Calculated properties

When rhombohedral YCo₂Zn intermetallic in R3m is calculated with GGA-PBEsol, the speed of sound (longitudinal, polycrystalline) is 4.870 km s⁻¹, the transverse acoustic velocity vT in polycrystalline form is 2.612 km s⁻¹ and the elastic-constant Debye temperature TD is 342.2 K.